Simulation summary

crystal	space group	system	theory	remark	result	experiment
BiGaIr2Nb2	#43	-	HSE06	-	calculated widest gap near the Fermi level 1.097 eV; calculated gap between filled and empty levels 1.097 eV	-
Bi4In2Ba3	-	thin (010)-oriented layer, slab thickness of about 7 Å, indexed in the ordered cell, In atoms nearest the surface replaced with Tl	PBEsol	-	mean distance to the nearest neighbour 3.137 Å; height between the outermost atoms 5.607 Å; distance from a replaced site to the nearest atom of the rest of the film 3.125 Å	-
Cs5HBr4	I4/mmm	(001) surface, 17.6 Å film	r2SCAN	-	electron affinity 0.71 eV	-
Ba4Sb3	#220	point defect Sr_Ba, 1-in-16 replacement	PBEsol	-	substitution energy 0.09 eV	-
Ti6CuNi	P4/mmm	-	SG4	-	density of states within about 0.4 eV of the Fermi level 1.162 states/eV per atom	-
Ta3Zr2C5	#139	-	r2SCAN	-	volume 11.9 Å³ per atom	-
BaMg2As2	I4/mmm	-	HSE06	-	volume 25.8 Å³ per atom	-
barium disilicide (BaSi2)	#12	-	PET-MAD-S 1.6 (machine-learned potential)	-	formation energy -0.37 eV per atom	BaSi2 (Pnma): formation enthalpy = -36.6 kcal/mol (298 K)
OsFe2ZrB2	#65	-	WC	-	density of states within about 0.4 eV of the Fermi level 0.748 states/eV per atom; spin polarisation near the Fermi level -31.96 %; largest spin moment on one atom 1.124 μB	-
Zn2HgMg2Se5	#160	-	PET-OMat-S (machine-learned potential)	-	bulk modulus 47 GPa	-
(010) Al5Cu2AgCo2 surface	#8	thickness t = 4.0 Å	r2SCAN	-	density of states within about 0.2 eV of the Fermi level 0.601 states/eV per atom	-
Hf2Pt2InSb	I-42d	-	PBEsol	doubtful	mean electron effective mass 0.73 electron masses	-
(110) WCaRa2O6 surface	#225	thickness t = 6.0 Å	PBEsol	-	ionization potential 5.00 eV	-
AuSeO4	#82	-	MACE-MPA-0 (machine-learned potential)	-	volume 16.1 Å³ per atom	-
Cd4MgSeTe4	#8	point defect P_Te (site 3 of 4), 1-in-12 replacement	MACE-MPA-0 (machine-learned potential)	-	substitution energy 0.95 eV	-
MgCdHgTe3	Cm	(010) surface, 9.2 Å film	PBEsol	-	calculated band gap 1.46 eV	-
CaMnIrGe2	I-4m2	(100) surface, 4.0 Å film	HISS	-	density of states within about 0.2 eV of the Fermi level 0.455 states/eV per atom; spin polarisation near the Fermi level 17.74 %; largest spin moment on one atom 4.364 μB	-
Zr2VCoCu2	C2/m	-	PET-OMat-S (machine-learned potential)	-	bulk modulus 130 GPa	-
(100) InTi3N surface	#12	thickness t = 4.4 Å	PBEsol	-	surface energy 1.72 J/m²	-
Ga3Sc7N2	#65	point defect Ga_i (q = 0), relative to the pure elements, supercell of 24 atoms	PBEsol	-	formation energy 1.11 eV	-
Cu4Au4Ge	#139	-	PET-MAD-S 1.6 (machine-learned potential)	-	elastic constant C44 35.43 GPa; Poisson's ratio (Hill average) 0.424; longitudinal speed of sound in a polycrystal 3.329 km/s; transverse speed of sound in a polycrystal 1.212 km/s; elastic Debye temperature 166.0 K	-
CuSr2O2ClI	#107	-	BEEF-vdW	-	density of states within about 0.4 eV of the Fermi level 0.167 states/eV per atom	-
BaAu3Ge	C2/m	As substituting for Ge, 1 in 6	HSE06	-	substitution energy 0.04 eV	-
In2ScN3	#164	point defect Hf_Sc, 1-in-4 replacement	LDA	-	calculated widest gap near the Fermi level 1.015 eV; calculated gap between filled and empty levels 0.000 eV	-
TaAg6Pt2	Immm	-	PBEsol	doubtful: the cell and its end members may not have kept one structure	energy of mixing from TaPt8 and TaAg8 in the I4/mmm structure 34.26 meV/atom	-
Ga9Cu2Y3	#12	point defect Al_Ga (6-fold site), 1-in-18 replacement	HISS	doubtful: the cells may differ in a second way, such as a distortion that only some of them made, so their differences needn't come from the stated change	density of states within about 0.4 eV of the Fermi level 0.267 states/eV per atom	-
manganese disilicide (MnSi2)	#139	-	PET-OMat-S (machine-learned potential)	-	volume 11.8 Å³ per atom	-
L12 Ag3Au	#221	-	r2SCAN	-	calculated band gap 0.00 eV	-
AlMo2Ti	#216	-	r2SCAN+rVV10	-	density of states within about 0.2 eV of the Fermi level 1.020 states/eV per atom; mean Fermi velocity 2.570 10⁵ m/s	-
SrTiNiAs2	I-4m2	-	PBEsol	-	shear modulus (Hill average) 31.76 GPa; Young's modulus (Hill average) 83.08 GPa; Poisson's ratio (Hill average) 0.308; longitudinal speed of sound in a polycrystal 4.424 km/s; transverse speed of sound in a polycrystal 2.331 km/s; elastic Debye temperature 288.1 K	-
half-Heusler TiPtGe	F-43m	Ir substituting for Ti, 1 in 8	EV93	-	net spin moment of the cell 1 μB; largest spin moment on one atom 0.406 μB	-
SnGe2	#12	-	WC	-	density of states within about 0.4 eV of the Fermi level 0.088 states/eV per atom	-